{"formula": "La₂Mn₂Si₂N", "sg": "C2/m", "xc": "r2SCAN", "shear modulus [GPa]": 61, "Young's modulus [GPa]": 147}
{"formula": "wurtzite MgSe", "xc": "r2SCAN", "magnetic moment [μB/atom]": 0.00}